formula; system; functional; remark; transition-state energy relative to the separately adsorbed reactants [eV]
surface reaction CH2CHCH(ads) + O(ads) → CHCHCH(ads) + OH(ads) on Ir(100); -; r²SCAN+rVV10//rev-vdW-DF2; the same calculation in rev-vdW-DF2 missed its lab check; 1.25
reaction Ni(tmeda)Cl* + AlH3Cl* → NiH(tmeda)Cl* + AlH2Cl* on Al-terminated Ni2Al3(10-11); tmeda: tetramethylethylenediamine; RPBE//rev-vdW-DF2; "the barrier may be far too high, as the path may not begin at the reactant's lowest pose; only an estimate, as no saddle converged"; 0.82